{"compound": "NiMnBaSbAs", "space_group": "C222_1, orthorhombic", "method": "GGA-PBEsol", "density [g/cm³]": 6.819, "mean distance to the nearest neighbour [Å]": 2.618, "lattice constant a [Å]": 6.188, "lattice constant b [Å]": 12.01, "lattice constant c [Å]": 5.868, "mean distance from As to its 4 nearest neighbours [Å]": 2.379}
{"compound": "Pt5GaP (platinum gallium phosphide)", "space_group": "P4/mmm, tetragonal", "method": "r²SCAN", "formation energy [eV/atom]": -0.5}
{"compound": "ordered ZnIn1.5Ga0.5O4", "space_group": "R-3m, rhombohedral", "method": "vdW-DF-cx", "theoretical band gap [eV]": 1.5}
{"compound": "Ga3In3Sb2As3P", "space_group": "Cm, monoclinic", "method": "r²SCAN+D3(BJ)-ATM", "volume [Å³/atom]": 27}
{"compound": "ordered Ge0.5Si2.5N4", "space_group": "F-43m, cubic", "system": "under uniaxial strain of +1.6% in the [111] direction, other dimensions fixed", "method": "r²SCAN+D3(BJ)-ATM", "energy relative to the unstrained cell [meV/atom]": 5.053, "uniaxial stress, positive in tension [GPa]": 11.84}
{"compound": "SrCaZnAs2 (strontium calcium zinc arsenide)", "space_group": "Cmc2_1, orthorhombic", "system": "biaxially strained by -0.8% in the (100) plane", "method": "PET-OMAD-S (machine-learned potential)", "energy relative to the unstrained cell [meV/atom]": 0.794, "mean in-plane stress, positive in tension [GPa]": -0.641}
{"compound": "ZnLi2GeTe4", "space_group": "I-42m, tetragonal", "method": "r²SCAN", "lowest optical phonon at the zone centre (negative if imaginary) [cm⁻¹]": 52.12}
{"compound": "Ti6BP2", "space_group": "P-62m, hexagonal", "method": "GGA-PBEsol", "density of states within about 0.2 eV of the Fermi level [states/eV per atom]": 0.340, "shear modulus (Hill average) [GPa]": 119.8, "Young's modulus (Hill average) [GPa]": 292.6, "elastic constant C11 [GPa]": 341.9, "elastic constant C12 [GPa]": 103.9, "elastic constant C13 [GPa]": 100.5}